Calculated properties

According to r2SCAN+U, Na4Co3PaO8 (space group C2/m) has a μ_0M of 0.13 T.

At the DFT-r2SCAN level, BaMnAgAs2 (space group I-4m2, No. 119) shows a μ_0M of 0.39 T and a DOS spin polarization at E_F of 99 %.

According to DFT-r2SCAN, Ti12In3Sn (space group Pmmm) has a μ_0M of 0.55 T and a DOS spin polarization at E_F of 25 %.

At the DFT-r2SCAN level, Ba12Ag5In (space group Immm, No. 71) shows a μ_0M of 0.007 T and a DOS spin polarization at E_F of -11 %.

According to r2SCAN+U, Rb2CuF4 (space group Cmce) has a μ_0M of 0.098 T.

According to r2SCAN+U, NaTlNpBr6 (space group P-31c, No. 163) has a μ_0M of 0.10 T.

According to DFT-r2SCAN, ordered Hf0.25Zr0.75Nb2 (space group R3m, No. 160) has a μ_0M of 0.093 T and a DOS spin polarization at E_F of -21 %.

At the DFT-r2SCAN level, CoAu2Sn4 (space group C2/m, No. 12) shows a μ_0M of 0.053 T and a DOS spin polarization at E_F of -15 %.

According to DFT-r2SCAN, Cu(SO2)2(PF6)2 (space group Fdd2, No. 43) has a μ_0M of 0.041 T.

At the DFT-r2SCAN level, Ni12Zn3Ga (space group P4/mmm, No. 123) shows a μ_0M of 0.35 T and a DOS spin polarization at E_F of -60 %.

According to DFT-r2SCAN, Sc6PdGa3 (space group P21/m, No. 11) has a μ_0M of 0.093 T and a DOS spin polarization at E_F of 7 %.

At the r2SCAN+U+rVV10 level, Na2TlMnI6 (space group R3, No. 146) shows a μ_0M of 0.13 T and a DOS spin polarization at E_F of -13 %.

According to r2SCAN+U, LiMn3(PO4)3 (space group C2/c, No. 15) has a μ_0M of 0.70 T.

At the DFT-r2SCAN level, ordered V3Ge0.75Si0.25 (space group Pmmm, No. 47) shows a μ_0M of 0.13 T and a DOS spin polarization at E_F of -33 %.

At the DFT-r2SCAN level, U2Co2Sn (space group P4/mbm, No. 127) shows a μ_0M of 0.37 T and a DOS spin polarization at E_F of 26 %.

According to DFT-r2SCAN, GdAsO3 (space group P21/c, No. 14) has a μ_0M of 1.26 T.

According to DFT-r2SCAN, VPd5Pt2 (space group Pbam, No. 55) has a μ_0M of 0.069 T and a DOS spin polarization at E_F of 33 %.

According to r2SCAN+U, Co2OF3 (space group C2/m, No. 12) has a μ_0M of 0.088 T.

According to DFT-r2SCAN, Mn3V3Se8 (space group R-3m) has a μ_0M of 0.76 T and a DOS spin polarization at E_F of 100 %.

According to r2SCAN+rVV10, Nb3WTe7Se (space group R3m, No. 160) has a μ_0M of 0.031 T and a DOS spin polarization at E_F of -12 %.

At the DFT-r2SCAN level, Y2Co17H3 (space group R-3m, No. 166) shows a μ_0M of 1.32 T and a DOS spin polarization at E_F of -65 %.

At the DFT-r2SCAN level, Hf3MnPt12 (space group P4/mmm) shows a μ_0M of 0.22 T and a DOS spin polarization at E_F of 11 %.

According to DFT-r2SCAN, Y7Ag3 (space group P63mc) has a μ_0M of 0.090 T and a DOS spin polarization at E_F of -19 %.

At the r2SCAN+U level, Mn2F7 (space group C2/m, No. 12) shows a μ_0M of 0.68 T.